compound & space group & system & functional & remark & result \\
\hline
polar orthorhombic (Pca21) ZrO2 with Sc on 6.25% of the cation sites and compensating vacancies on 1.56% of the O sites & - & (001) film at -3% biaxial strain, one quasi-random Zr30Sc2O63 cell, single domain, axis 1 the long one and 3 along the polarization as counted from fluorite & r²SCAN+rVV10 & functionals disagree widely & e33^clamped-ion 0.68 C/m2; piezoelectric tensor component e33, internal-displacement contribution -1.04 C/m2 \\
gas-phase dissociative ionization e⁻ + Si(allyl)Me3 → SiMe3⁺ + allyl + 2 e⁻ & - & - & r²SCAN-D4//ωB97X-D3(BJ) & not checked against measurements & thermodynamic energy threshold E$_{thr}$ at 0 K 9.18 eV \\
monoclinic zirconium dioxide & - & interstitial Ru diffusion, path: the lowest for long-range travel along one line, charge +4 & r2SCAN meta-GGA & a rival form or path lies close; the supercell may bias an open shell's anisotropy; not checked against measurements & lowest principal value of the migration dipole tensor, P$_{saddle}$ − ⟨P$_{ground}$⟩ with the ground state averaged over its orientations (positive when it dilates the lattice) 1.6 eV; middle principal value of the elastic dipole difference between the transition state and the orientational average of the ground state, positive for expansion 12.7 eV; largest principal value of the saddle-point elastic dipole tensor relative to the orientationally averaged ground-state dipole tensor (positive for lattice expansion) 16.8 eV \\
amorphous form of InGaZnO$_4$ & - & In atom (neighbours O at 2.01, 2.07, 2.09 and 2.17 Å; nearest metal Ga at 3.34 Å; 3.97 Å from the defect) at interstitial H (charge 0; as H on metal; nearest metals Zn at 1.8 Å, Zn at 2.7 Å, Ga at 3.0 Å, Ga at 3.3 Å and Ga at 3.3 Å) & r2SCAN meta-GGA & a learned potential made the glass; this method's Ga and In couplings were 30 to 70% too small in two measured radicals; the isotropic part lacks core polarization; this form is never the stable one in HSE06 & a$_{iso}$(¹¹⁵In) -10.1 MHz; principal ¹¹⁵In hyperfine coupling constant of least magnitude -8.2 MHz; intermediate-magnitude principal value of the ¹¹⁵In hyperfine tensor -10.8 MHz; largest-magnitude principal value of the ¹¹⁵In hyperfine tensor -11.3 MHz \\
the reaction SiCl* → Cl* + Si* on Si-terminated tetragonal MoSi2(112) precovered with 4.8 Si per nm² & - & 1.24 nm² cell & optB88-vdW//rev-vdW-DF2 & the same calculation in rev-vdW-DF2 missed its lab check on clean surfaces' barriers; the barrier may be far too high, as the path may not begin at the reactant's lowest pose; the surface itself rearranges; a lower path, on which other bonds change too, may exist; the clean surface's value is doubtful & ΔE$_a$,app (covered − clean), with gas-phase reference states 0.26 eV \\
a-Al$_2$O$_3$ with a surface OH coverage of 7.2 per nm² & - & MoCl5 adsorbed on a full inhibitor layer of benzenethiol (bound by PhSH + OH* → C6H5S* + H2O; 2.7 per nm²), cell footprint 1.11 nm², gas pressure set to 10 Pa & transition-state theory on r²SCAN+rVV10 & not checked against measurements; one patch of a glass that a learned potential made; the slab has a lower form; with estimated vibrations & log₁₀ of the equilibrium fractional surface coverage of the undissociated molecule at 400 °C, reactions excluded -3.5 \\
clean tungsten (110) surface & - & reaction Ru(EtCp)2 → C14H17Ru* + H* (by C-H scission; Ru(EtCp)2 = bis(ethylcyclopentadienyl)ruthenium) at a full inhibitor layer of trimethoxy(propyl)silane (bound by Si(nPr)(OMe)3 → SiC5H13O2* + CH2O* + ½ H2; 2.0 per nm²), cell footprint 1.48 nm², gas pressure set to 10 Pa & transition-state theory on optB88-vdW//r²SCAN+rVV10 & not checked against measurements; the inhibitors move aside, over an unknown barrier; with estimated vibrations & Arrhenius activation energy of the surface reaction starting from the adsorbed state at 250 °C 1.21 eV; log10(k/s⁻¹) from the adsorbed state at 250 °C 1.0; log10 of the reverse rate constant in s⁻¹ at 250 °C 3.7; log10 of the reactive sticking coefficient at 250 °C -5.9 \\
H$_2$PO$_4$⁻-assisted hydrolysis of the Si–N bond in Si(NHSiH$_3$)$_2$(NH$_2$)-NH$_2$ (a silicon nitride cluster model) in aqueous solution & - & 3 added explicit waters, c(etchant) = 1 mol/L, along the associative path & ωB97M-V/SMD//B3LYP-D4 & this method missed its lab check; ωB97M-V's Si-N barriers are far below those from measured etch rates & activation free energy at 25 °C (largest rise from the reactants or any earlier minimum) 50.3 kJ/mol; log10 of the Eyring rate constant per bond (s⁻¹) at 25 °C and 1 M etchant 4.0 \\
the reaction SiH3SiH2SiH2* → SiH2SiH2* + SiH3* on Si-terminated Mo5Si3(110) & - & - & harmonic transition-state theory on optB88-vdW//rev-vdW-DF2 & the same calculation in rev-vdW-DF2 missed its lab check on barriers & common logarithm of the rate constant of the back reaction in s⁻¹ per site, at 300 °C and unit coverages 0.5 \\
rhodium metal (Rh) & Fm$\bar{3}$m, no. 225 & brittle cleavage along a (111) sheet of Al solutes occupying Rh lattice sites, aluminum sheet concentration 4.0/nm², equivalent to 1 in every 4 primitive planar cells, neutral supercell, split at an interlayer distance of 2.19 Å and then relaxed, Al on the exposed face & r2SCAN meta-GGA & - & electron work function (of the face with Al) 5.01 eV \\
otherwise clean Si(001)-(2×1) with all first-layer atoms being Ge & - & reaction SiH3* → SiH2* + H* (decomposition of an adsorbed fragment; the group's H moves to a surface Ge atom that is three or more bonds from its site, and its Si atom bonds to a surface Ge atom that is two bonds from its site) at the two atoms of one dimer (Ge-SiH3 and Ge-H), surface supercell of 2.36 nm² & r²SCAN+rVV10 & a state with two lone dangling bonds may have a lower, spin-polarized form & ZPE(final state) − ZPE(initial state) 0.00 eV \\
Y-doped tetragonal (P42/nmc) HfO$_2$ with Y on 12.5% of cation sites and compensating vacancies on 3.12% of O sites & - & coherent with the (001) plane of the polar phase at 0% biaxial strain, in its own most stable orientation, one SQS supercell (Hf$_{28}$Y$_4$O$_{62}$) & r²SCAN+rVV10 & not checked against measurements; the tetragonal cell is distorted, and is tetragonal only on average & smallest pseudocubic lattice constant 5.057 Å; second-longest pseudocubic lattice parameter 5.099 Å; maximum pseudocubic lattice parameter 5.244 Å \\
β-Si3N4(0001) with 6.0 NH2 and 6.0 NH per nm² & - & reaction N-HfCl3* + NH3 → N-HfCl2(NH2)* + HCl (co-reactant's ligand exchange; following N-H* + HfCl4 → N-HfCl3* + HCl; the grafted Hf is bonded to one N and three NH2 of the surface), 1.50 nm² cell & transition-state theory on ωB97M-V//r²SCAN+rVV10 & r2SCAN+rVV10 missed its lab check on barriers; the products lie above the transition state & base-10 logarithm of the per-site rate (s⁻¹, per free site) of barrier crossing from the gas at 1 Torr and 100 °C -10.5; base-10 logarithm of the per-site rate (s⁻¹, per free site) of barrier crossing from the gas at 1 Torr and 200 °C -7.9; base-10 logarithm of the per-site rate (s⁻¹, per free site) of barrier crossing from the gas at 1 Torr and 300 °C -6.2; base-10 logarithm of the per-site rate (s⁻¹, per free site) of barrier crossing from the gas at 1 Torr and 400 °C -4.9; log10 of the rate coefficient in s⁻¹ for crossing the barrier out of the adsorbed state at 100 °C -6.9; log10 of the rate coefficient in s⁻¹ for crossing the barrier out of the adsorbed state at 200 °C -3.0 \\
tungsten carbide (WC) & P$\bar{6}$m2, no. 187 & Mn at the W position (Mn$_{\mathrm{W}}$) & PBEsol on r²SCAN geometries & not checked against measurements & E$_{sol}$(Mn), μ_Mn = E$_{bulk}$(Mn), μ_W = E$_{bulk}$(W) 1.09 eV \\
the gas-phase dissociative electron attachment e⁻ + MoO2Cl(OEt) → MoOCl(OEt) + O⁻ & - & - & CCSD(T)//ωB97X-D3(BJ) & not checked against measurements; some of this molecule's thresholds have a large triples correction & thermodynamic energy threshold E$_{thr}$ at 0 K 5.04 eV \\
P42/nmc tetragonal HfO$_2$ containing 12.5% aluminum and 12.5% tantalum on the metal sites & - & zero external stress, random alloy modelled by one Hf$_{24}$Al$_4$Ta$_4$O$_{64}$ SQS & r²SCAN+rVV10 & the tetragonal cell is distorted, and is tetragonal only on average & mean net Bader charge of Al 2.59 e; mean net Bader charge of Hf 2.73 e; mean net Bader charge of Ta 3.04 e; mean net Bader charge of O -1.37 e \\
BCl$_3$* dissociation to BCl$_2$* + Cl* at the (0001) surface of cobalt & - & - & harmonic transition-state theory on rev-vdW-DF2 & this method missed its lab check on barriers & log10 k$_f$(200 °C) in s⁻¹ 12.1; log10 k$_f$(300 °C) in s⁻¹ 12.2; log10 k$_f$(400 °C) in s⁻¹ 12.3; common logarithm of the rate constant of the back reaction in s⁻¹ per site, at 300 °C and unit coverages 7.1; log10 of the reactive sticking probability at 300 °C 0.0 \\
bare NiSi(010), in the setting Pnma, whose b is the shortest axis & - & surface Si atom (bonded to 4 Ni and Si, and to F of the adsorbate; 0.1 Å above the adsorbate-free surface's top heavy atom) beside reacted SiF4 (split into F3Si (on Si) and F (on Si)), coverage 0.89 per nm² & r²SCAN on r²SCAN+rVV10 geometries & the thin slab distorts; the surface is metastable, as it has a lower form; other products may be lower & atoms-in-molecules (AIM) charge on Si in the ground state 1.06 e; final-state partial charge on Si from Bader analysis, including the charge of the core hole 0.41 e \\
the gas-phase reaction RuCp(dmpd) → Ru(dmpd) + Cp & - & dmpd: 2,4-dimethylpentadienyl & a collision-limit estimate on PBE0-D3(BJ) & not checked against measurements & log10 k$_∞$ (s⁻¹), upper bound, 200 °C -35.3; log10 k$_∞$ (s⁻¹), upper bound, 300 °C -25.4; log10 k$_∞$ (s⁻¹), upper bound, 400 °C -18.5 \\
α-cristobalite SiO$_2$(101) with 4.9 Q3 silanols (single Si-OH) per nm² & - & reaction O-WF5* + BEt3 → O-WEtF4* + BEt2F (ligand swap with a co-reactant; following O-H* + WF6 → O-WF5* + HF; the grafted W is bonded to one O of the surface), surface supercell of 1.63 nm² & transition-state theory on rev-vdW-DF2//r²SCAN+rVV10 & not checked against measurements & log10 of the rate coefficient in s⁻¹ for crossing the barrier out of the adsorbed state at 100 °C -6.7; log10 of the rate coefficient in s⁻¹ for crossing the barrier out of the adsorbed state at 200 °C -2.9; log10 of the rate coefficient in s⁻¹ for crossing the barrier out of the adsorbed state at 300 °C -0.5; log10 of the rate coefficient in s⁻¹ for crossing the barrier out of the adsorbed state at 400 °C 1.2 \\
a free-standing (001) film of 4 cation layers cut from tetragonal (P42/nmc) HfO2 & - & indexed on a 3.6 × 3.6 × 5.2 Å cell, bare & HSE06 on r²SCAN+rVV10 geometries & not checked against measurements; it may have no barrier to the lower form; only metastable; the k-mesh can miss a band edge & energy from the valence band maximum to the vacuum level (average of both surfaces) 8.42 eV; electron affinity χ (two-surface average) 3.03 eV; theoretical energy band gap (counting any surface states) 5.39 eV \\
a 5-atom W cluster on Si(111), with one CH3 on each top Si atom & - & lowest form found, unreacted with the surface & r²SCAN+rVV10 & this method missed its lab check; rests on an intact structure that is metastable against reacting with the surface; the program warned about an electronic state & ΔE for detaching one adatom to infinite separation on the surface 5.98 eV \\
gas-phase reaction Sn(EtCp)2 → Sn(EtCp) + EtCp & - & - & a collision-limit estimate on r²SCAN-D4//PBE0-D3(BJ) & not checked against measurements & log10 k$_∞$ (s⁻¹), upper bound, 200 °C -6.5; log10 k$_∞$ (s⁻¹), upper bound, 300 °C -1.7; log10 k$_∞$ (s⁻¹), upper bound, 400 °C 1.6 \\
zinc-blende CdS & F-43m & Ti on Cd's site & r²SCAN with HSE06 band edges & less sure for a partly filled d or f shell; this method missed its lab check & (2+/1+) double donor level above the valence band 1.17 eV; (2+/1+) double donor level below the conduction band 0.93 eV; (1+/0) donor level above the valence band 2.00 eV; (1+/0) donor level below the conduction band 0.11 eV \\